Simulation summary

Calculations on Ta2Se [P4/nmm] with r2SCAN+rVV10 yield a density of 12.94 g/cm³, an energy above competing phases of -4 meV/atom, a cohesive energy of 7.00 eV/atom and a states at Fermi level of 0.62 per eV per atom.
Calculations on Rb2Ca2W3O12 [P212121] with DFT (r2SCAN) yield a density of 4.70 g/cm³, an energy above competing phases of 31 meV/atom and a cohesive energy of 6.01 eV/atom.
With DFT (r2SCAN), we obtain for TbNi2H6 [P4/mmm] a density of 6.09 g/cm³, an energy above competing phases of 140 meV/atom and a states at Fermi level of 0.22 per eV per atom.
Calculations on LiTh2AlSi2 [P-6m2] with DFT (r2SCAN) yield a density of 7.16 g/cm³, an energy above competing phases of 22 meV/atom, a cohesive energy of 4.99 eV/atom and a states at Fermi level of 0.27 per eV per atom.
Calculations on KAlAs2O7 [P-1] with r2SCAN+rVV10 yield a density of 3.76 g/cm³, an energy above competing phases of -23 meV/atom and a cohesive energy of 4.82 eV/atom. When KAlAs2O7 (P-1) is measured, the density is 3.712 g/cm³ (triclinic, calculated from lattice parameters, X-ray diffraction).
Calculations on Rb2Hf3O7 [P2/m] with r2SCAN+rVV10 yield a density of 6.80 g/cm³, an energy above competing phases of 71 meV/atom and a cohesive energy of 6.73 eV/atom.
With DFT (PBE), we obtain for YBiSe [P4/nmm] a density of 7.62 g/cm³, an energy above competing phases of 73 meV/atom, a cohesive energy of 4.31 eV/atom and a states at Fermi level of 0.11 per eV per atom.
Calculations on Lu2Pd2Pb [P4/mbm] with r2SCAN+rVV10 yield a density of 12.21 g/cm³, an energy above competing phases of -38 meV/atom, a cohesive energy of 5.10 eV/atom and a states at Fermi level of 0.53 per eV per atom.
With DFT (r2SCAN), we obtain for Ca2Pb5Sb [P4/mmm] a density of 8.72 g/cm³, an energy above competing phases of 74 meV/atom, a cohesive energy of 3.01 eV/atom and a states at Fermi level of 0.41 per eV per atom.
With rev-vdW-DF2, we obtain for PbSc2Br4Cl4 [C2/m] a density of 3.86 g/cm³ and an energy above competing phases of 66 meV/atom.
Calculations on Na2(NO2)(NO3) [P1] with DFT (PBEsol) yield a density of 2.11 g/cm³.
With r2SCAN+rVV10, we obtain for LiSi5 [P-3m1] a density of 2.15 g/cm³, an energy above competing phases of 37 meV/atom and a cohesive energy of 4.32 eV/atom.
Calculations on H5O2F [C2] with DFT (r2SCAN) yield a density of 1.36 g/cm³, an energy above competing phases of 14 meV/atom and a cohesive energy of 3.49 eV/atom.
Calculations on K3SbSe3S [R3c] with DFT (r2SCAN) yield a density of 3.29 g/cm³, an energy above competing phases of 0 meV/atom and a cohesive energy of 3.00 eV/atom.
Calculations on BaGe4Si2 [Cmcm] with r2SCAN+rVV10 yield a density of 5.27 g/cm³, an energy above competing phases of 118 meV/atom, a cohesive energy of 4.17 eV/atom and a states at Fermi level of 0.26 per eV per atom.
Calculations on Mg2Ga [I41/amd] with DFT (r2SCAN) yield a density of 3.35 g/cm³, an energy above competing phases of 68 meV/atom, a cohesive energy of 2.17 eV/atom and a states at Fermi level of 0.30 per eV per atom. Experimentally, Mg2Ga (P-62c) has a density of 3.25 g/cm³ (single crystal, X-ray density).